First-principles data

When gaseous COBr2 (name: carbonyl bromide) is calculated with r2SCAN-D4//ωB97X-D3(BJ) (remark: not checked against measurements; this method's vertical and adiabatic electronic energies are in an impossible order, so at least one is poor), the AIE (cation is a loosely bound fragment complex) is 10.68 eV. When the vacancy–tantalum complex (V<sub>O</sub>–Ta<sub>Zr</sub>) in m-zirconia (charge -3, on the O site with 3 Zr at 2.05 to 2.16 Å, atom: Ta with 4 O at 2.03 to 2.17 Å and 2 Zr at 2.77 to 2.83 Å, part of the defect) is calculated with r2SCAN, the ground-state Bader charge of Ta is 1.22 e. When an ordered monolayer of the carboxylic acid C13H26O2 (R-COOH → RCOO* + ½ H2, R = dodecyl) on bare WC(0001), ending in W is calculated with optB88-vdW on rev-vdW-DF2 geometries (remark: not checked against measurements; a small difference, which magnifies errors; at one density or more, a carboxylate has bent over, and binds through its carbon too), the incremental reaction energy per added molecule (3.90 → 4.55 nm⁻², negative if exothermic) is -3.8 eV and the incremental reaction energy per added molecule (4.55 → 5.47 nm⁻², negative if exothermic) is -4.4 eV. When the reaction Al(C2H5)(EtCp)* → Al(EtCp)* + C2H5* on Al/Ru-terminated RuAl(110) is calculated with optB88-vdW//rev-vdW-DF2 (remark: the same calculation in rev-vdW-DF2 missed its lab check; an adsorbate's ring lies on the surface, and has nearly left its metal), the activation barrier relative to the adsorbed reactant is 0.57 eV. We ran DD-r2SCAN on the vacancy–sulfur complex (V<sub>O</sub>–S<sub>O</sub>) in monoclinic hafnium oxide (first O site 3-coordinate by Hf, mean 2.08 Å, second O site 3-coordinate by Hf, mean 2.08 Å, spin-only moments 1 μB (charge +3) and 0 μB (charge +2), charge +2 in a higher-lying local minimum) (remark: it has rearranged away from the named sites; one charge is never the lowest (negative U); from an extrapolated curve; such barriers missed their lab check, and real ones can be far lower) and found that its ΔE<sub>b</sub> for electron capture, q = +3 (classical, from potential energy curves along the configuration coordinate) is 2.17 eV. When N on Si's site near the interface of nitrided SiO2 on Si(001) (z = 4.2 Å into Si, with z = 0 at interface 1) is calculated with TASK (remark: one site in one model; the same calculation in HSE06 missed its lab check), the (0/-1) charge transition level above the Si VBM is 0.80 eV. When La+Nb co-substituted ZrO<sub>2</sub> with the tetragonal P42/nmc structure (cation-site fractions: 6.25% La, 6.25% Nb) (on a (001) polar-phase template at -2% epitaxial strain, in its own energetically favored orientation, one Zr<sub>28</sub>La<sub>2</sub>Nb<sub>2</sub>O<sub>64</sub> quasirandom configuration) is calculated with LDA (remark: the same calculation in r2SCAN+rVV10 missed its lab check), the ΔE relative to the polar Pca2_1 film is -29.0 meV per formula unit. When a shorted FeCAP made of (001)-oriented Pca21 HfO<sub>2</sub> and Cu(111) electrodes (film: 8 cation layers, single domain, electrodes: FCC Cu strained to film, interfaces: abrupt, polarization reference: cubic fluorite) is calculated with r2SCAN+rVV10 (remark: the same calculation in HSE06 missed its lab check; the electrode is strained by up to 5.3%), the Schottky barrier for holes Φ<sub>Bp</sub> (P toward the contact) is 1.99 eV. When an O atom (bonded to 4 Hf at 2.11 to 2.31 Å; 0.2 Å from the defect's centre; 2.9 Å into the amorphous HfO2 from the SiO2/HfO2 interface nearest the channel's upper face) at an O vacancy (charge +2; 2.9 Å into the amorphous HfO2 from the SiO2/HfO2 interface nearest the channel's upper face) in a stack of HfO2/SiO2 on Si(110) is calculated with HSE06 (remark: one small model of the interface; atoms move off their sites; the defect has rebonded away from its first site), the q<sub>IAO</sub>(O) in the ground state is -0.82 e. When interstitial H in ZnTe [F-43m] (charge -1, no free-carrier scattering, 1e20 defects/cm³) is calculated with HSE06 (partly with r2SCAN force constants) + T-matrix and Boltzmann transport (remark: the same calculation in r2SCAN missed its lab check on dopants that give free carriers; the defect's scattering is probably a little low; rough, as an atom is too loosely held to be harmonic), the phonon thermal conductivity at 300 K including only the defect's force-constant perturbation and not its mass is 6.81 W m⁻¹ K⁻¹. We ran r2SCAN on an O atom (bonded to 3 In; to 4 In without the defect; 3.98 Å from the defect) at interstitial H (charge -1; as a hydroxyl; nearest metals In at 2.6 Å, In at 2.7 Å, In at 2.7 Å, In at 3.0 Å and In at 3.1 Å) in a-In-Zn-O (cation ratio In:Zn = 5:1) (remark: not checked against measurements; a learned potential made the glass; it may ionize in a larger cell; metals trap two of the electrons, and in HSE06 such forms are almost never as stable as charge +1; includes a lasting rearrangement of the glass; without the cell's charged background, about 0.2 eV higher per unit of positive charge; with the core hole its sign may differ) and found that its O 1s BE shift (initial state only) vs. mean O BE of the defect-free film is -0.11 eV and its O 1s binding energy shift without final-state effects, relative to the same atom in the absence of the defect is 0.11 eV. We ran r2SCAN ΔSCF on the nearest metal to an H on metal at interstitial H (charge -1) in amorphous In-Ga-Zn oxide (In:Ga:Zn = 3:2:1) (remark: not checked against measurements; a learned potential made the glass; some sites include a lasting rearrangement of the glass; most sites probably have a lower form) and found that its 1σ spread of the Ga 2p core-level binding-energy shift over 9 sites where that atom is Ga is 0.15 eV and its 1σ spread of the Zn 2p core-level binding-energy shift over 7 sites where that atom is Zn is 0.20 eV. When the aqueous oxidation of the Ge-Ge bond of GeH3-GeH3 (a cluster model of germanium) by peracetic acid with HF (3 extra explicit H2O, preassociated etchant at 1 mol/L, concerted oxidation) is calculated with LC-ωPBE-D3(BJ)/SMD//B3LYP-D4 (remark: this method missed its lab check; B3LYP-D4 and ωB97M-V disagree, so the saddle may be misplaced; ωB97M-V's barriers for Ge and SiGe are far above those from measured etch rates), the ΔG‡ at 25 °C (maximum rise in G from the reactants or any prior minimum) is 183.1 kJ/mol and the log10 of the per-bond transition state theory rate in s⁻¹ at 25 °C with 1 M preformed etchant complex is -19.3. When a Ga atom (bonded to 4 O at 1.81 to 1.87 Å) (the 2nd highest in coupling of 3 such) in amorphous multicomponent oxide with In, Ga and Zn cations in a mole ratio of 1:4:1 (no defects, quench #6) is calculated with HSE06 on r2SCAN geometries (remark: such values missed their lab check; a learned potential made the glass; the sign means little, as η is near 1), the C_Q (e²qQ/h) of ⁷¹Ga is -11.6 MHz. When Ni(tmeda)(CH3)Cl adsorbed on Al-terminated NiAl(100) (tmeda: tetramethylethylenediamine) is calculated with optB88-vdW//rev-vdW-DF2 (remark: the same calculation in rev-vdW-DF2 missed its lab check; a bond is so stretched that an adsorbate may be little more than its pieces), the formation energy E<sub>f</sub> with respect to solid nickel and gaseous CH<sub>4</sub>, NH<sub>3</sub>, HCl and H<sub>2</sub> is 2.40 eV. We ran transition-state theory on r2SCAN+rVV10 on the reaction O-H* + SiI4 → O-SiI3* + HI (first ligand exchange) on hydroxylated α-cristobalite SiO<sub>2</sub>(101) (single silanols, 4.9 OH/nm²) (lateral cell size 1.63 nm²) (remark: this method missed its lab check on barriers) and found that its log10(k<sub>f</sub>/s⁻¹) at 300 °C starting from the adsorbed pre-reaction complex is 2.4 and its log10(k<sub>f</sub>/s⁻¹) at 400 °C starting from the adsorbed pre-reaction complex is 3.8. When I trapped at a vacancy of Ru in RuSi (ruthenium monosilicide) [Pm-3m, no. 221] (I adjacent to 8 Si and 6 Ru) is calculated with r2SCAN, the QTAIM atomic charge q(I) is -0.22 e and the volume of the I atom's Bader basin is 18.5 Å^3. When the reaction CHNC* → CH* + CN* on Co/Si-terminated CoSi2(110) is calculated with RPBE//rev-vdW-DF2, the activation barrier relative to the adsorbed reactant is 1.08 eV. We ran PBEsol on polar o-ZrO<sub>2</sub> with 6.25% of the cations replaced by Sr and 3.12% of the O sites left vacant as compensation ((111) thin film, in-plane biaxial strain 0%, one Zr<sub>30</sub>Sr<sub>2</sub>O<sub>62</sub> quasirandom supercell, homogeneous ferroelectric switching along the Pbcm path in which O²⁻ penetrates the cation planes) (remark: not checked against measurements) and found that its ferroelectric switching barrier is 122.0 meV per formula unit, its end-point energy difference of the switching path (final minus initial) at fixed dopant arrangement is 0.1 meV per formula unit and its spontaneous polarization P<sub>s</sub> (half the switched charge along c) is 62.5 μC/cm2. When Rh(CH<sub>3</sub>C(O)CHC(CH<sub>2</sub>)O)(C<sub>2</sub>H<sub>4</sub>)<sub>2</sub>(ads) → Rh(C<sub>2</sub>H<sub>4</sub>)<sub>2</sub>(ads) + CH<sub>3</sub>C(O)CHC(CH<sub>2</sub>)O(ads) on Rh(100) is calculated with RPBE//rev-vdW-DF2 (remark: the barrier may be too low, as DFT didn't follow the whole path; the saddle is mainly another motion than the bond's breaking), the activation barrier relative to the adsorbed reactant is 0.53 eV. When Fe_4 cluster on the clean AlN(10-10) surface (not reacted with the substrate) is calculated with rev-vdW-DF2 (remark: the same calculation in r2SCAN+rVV10 missed its lab check; the flat form isn't level), the flat-lying to heaped or upright conversion energy is 0.13 eV. When a hydroxyl's O at interstitial H (charge +1) in amorphous InGaZnO4 of low density (5.53 g/cm³) is calculated with LAK ΔSCF on r2SCAN geometries (remark: a learned potential made the glass; some sites aren't minima in HSE06; some sites include a lasting rearrangement of the glass), the 1-sigma scatter of the oxygen 1s core-electron binding energy shift (ΔCEBE) across 37 sites is 0.44 eV. We ran HSE06 on a Ga vacancy near the interface between HfO<sub>2</sub> and GaAs(110) (GaAs side of interface 2, 7.1 Å in, lower GaAs (110) face against HfO<sub>2</sub>, 4 As first neighbours) (remark: one site in one model; the defect moves or rebonds away from this site; this method missed its lab check) and found that its isotropic hyperfine coupling constant A<sub>iso</sub> of the 69Ga nucleus with the most spin density, charge state +2 is 1172.1 MHz. When a gain peak (mostly the C-H stretch of CH3 bonded to In and Mo) in the infrared difference spectrum (after less before, reacting groups only, field normal to the surface, 20 cm-1 line width) of the step InMe3 → InMe2* + Me* on bare Mo(110) (1.1 nm² cell) is calculated with r2SCAN+rVV10 (remark: such values missed their lab check in r2SCAN+rVV10; the product may have lower forms), the vibrational frequency in the harmonic approximation is 2550 cm^-1. When gaseous SnMeBr2 (name: dibromo(methyl)tin) is calculated with binary-encounter-Bethe (BEB) theory on G0W0 levels//ωB97X-D3(BJ) (remark: not checked against measurements), the total electron-impact ionization cross section Q<sub>ion</sub>(70 eV) is 16.1 Å², the total electron-impact ionization cross section Q<sub>ion</sub>(100 eV) is 14.9 Å², the total electron-impact ionization cross section Q<sub>ion</sub>(200 eV) is 11.0 Å², the total electron-impact ionization cross section Q<sub>ion</sub>(500 eV) is 6.11 Å² and the total electron-impact ionization cross section Q<sub>ion</sub>(1000 eV) is 3.61 Å². When an In atom (bonded to 6 O; 3.28 Å from the defect) at an O vacancy with one H 2.3 Å away (charge -1; as H on metal; the missing O was bonded to 3 In and 1 Ga; the metals nearest to the vacant site are Ga at 1.8 Å, In at 2.1 Å, In at 2.3 Å, In at 2.7 Å and Zn at 3.0 Å) in amorphous multicomponent oxide with In, Ga and Zn cations in a mole ratio of 3:1:2 is calculated with r2SCAN (remark: not checked against measurements; a learned potential made the glass; the structure isn't a minimum in HSE06; it may ionize in a larger cell; metals trap two of the electrons, and in HSE06 such forms are almost never as stable as charge +1; without the cell's charged background, about 0.2 eV higher per unit of positive charge; with the core hole its sign may differ), the In 1s BE shift (initial state only) vs. mean In BE of the defect-free film is 0.01 eV and the In 1s binding energy shift without final-state effects, relative to the same atom in the absence of the defect is -0.06 eV. We ran r2SCAN on the cadmium–beryllium complex (Cd<sub>Ga</sub>–Be<sub>Ga</sub>) in hexagonal gallium nitride (energetically preferred configuration in each charge state) (remark: not checked against measurements) and found that its lowest eigenvalue of the elastic dipole tensor in charge state -1, with the Fermi level at the VBM (positive for lattice expansion) is -2.1 eV, its middle eigenvalue of the elastic dipole tensor, charge state -1, E<sub>F</sub> at the valence band maximum (positive for lattice expansion) is 1.3 eV and its highest principal component of the elastic dipole tensor, P<sub>max</sub> (charge state -1, Fermi level at the valence band maximum, positive for expansion of the host) is 4.6 eV. When the reaction N-H* + N-Ga(NH2)2* → (N)2Ga(NH2)* + NH3 (condensation; following N-H* + GaMe3 → N-GaMe2* + CH4 and then N-GaMe2* + NH3 → N-GaMe(NH2)* + CH4 and then N-GaMe(NH2)* + NH3 → N-Ga(NH2)2* + CH4; the grafted Ga is bonded to one N and one NH2 of the surface) on β-Si<sub>3</sub>N<sub>4</sub>(0001) functionalized with 6.0 NH<sub>2</sub> and 6.0 NH per square nanometer (lateral cell size 1.50 nm²) is calculated with r2SCAN+rVV10 (remark: not checked against measurements; a higher saddle may lie on the way; the saddle covers only part of the step), the activation energy E<sub>a</sub> is 0.69 eV and the reverse barrier height measured from the adsorbed product state is 0.55 eV. We ran PBEsol ΔSCF on r2SCAN geometries on the hydrogen interstitial (H<sub>i</sub>) in cubic cadmium telluride (charge +1, atom: Cd with 3 Te at 2.77 Å, 2.4 Å from the defect) (remark: such values missed their lab check, which had only other elements) and found that its Cd 3d binding energy shift with respect to the pristine bulk is 0.67 eV. We ran r2SCAN+rVV10//rev-vdW-DF2 on CO adsorbed on Al/Rh-terminated RhAl(110) precovered with 4.0 Cl per nm² (1.01 nm² cell) (remark: the same calculation in rev-vdW-DF2 missed its lab check on clean surfaces) and found that its adsorption energy ΔE<sub>ads</sub> (exothermic negative) is -1.84 eV and its change in E<sub>ads</sub> with respect to the pristine surface (positive = less strongly bound) is 0.22 eV. When a potassium-on-cadmium substitution (K<sub>Cd</sub>) in wurtzite cadmium selenide [P6<sub>3</sub>mc, no. 186] is calculated with DD-RSH-CAM (remark: spin-orbit coupling matters here, and is left out; a lower state may be missing; this method missed its lab check), the E(+/-) - E<sub>VBM</sub> is 0.56 eV and the E<sub>CBM</sub> - E(+/-) is 1.54 eV. We ran r2SCAN on HSE06 geometries on a cobalt-on-hafnium substitution (Co<sub>Hf</sub>) in hafnon (hafnium silicate) (charge +1, spin 3, about C1 symmetry, nucleus: O with 1 Si at 1.67 Å and 1 Hf at 2.15 Å, 2.86 Å from the atom with the most spin) (remark: a lower, rearranged state exists; the ground state is unsure; in a test radical the isotropic part was over 25% off the all-electron value) and found that its isotropic ¹⁷O hyperfine constant A<sub>iso</sub> is -13.1 MHz and its anisotropic ¹⁷O hyperfine coupling constant b (A∥ = a + 2b) is -16.1 MHz.